Task: estimate the LAK on r2SCAN geometries result for Pb-doped 4H-SiC (P6₃mc, 1.3×10²¹ cm⁻³, 2.78% of C sites substituted) (periodically repeated neutral dopants, h site coordinated by 4 Si, r2SCAN lattice constants of the pristine host, site symmetry 3m, no SOC) (remark: not checked against measurements; another form is close in energy, and other methods may prefer it).
Answer: calculated mean energy of the lowest impurity band in the gap above the valence band edge 0.82 eV, calculated bottom of the lowest impurity band in the gap, above the valence band edge 0.61 eV, calculated top of the lowest impurity band in the gap above the valence band edge 0.88 eV, filling fraction of the lowest-lying in-gap impurity band 100 %, Pb site-projected fraction of the lowest impurity band in the gap 33 % and Pb neighbor projection of the lowest in-gap impurity band 24 %